Calculated properties

bare Mo(110) versus hydroxylated monoclinic HfO2(-111), with 2.3 terminal OH and 2.3 bridging OH per nm², initial uptake of MoCl5 with no inhibitor, precursor at 10 Pa / transition-state theory on rev-vdW-DF2//r²SCAN+rVV10 (no better than guessing on published processes) (remark: this method missed its lab check on sticking probabilities; first steps on ideal surfaces, not a film's selectivity; this approach missed its lab check on selectivity; uptake on Mo(110) may be too high; uptake on crystalline HfO2 may be too high) / log10 of the uptake rate on Mo(110) over that on crystalline HfO2 (250 °C) 0.0 / log10 of the uptake rate on Mo(110) over that on crystalline HfO2 (400 °C) 0.0 / log10 of the uptake rate on Mo(110) over that on crystalline HfO2 (550 °C) 0.0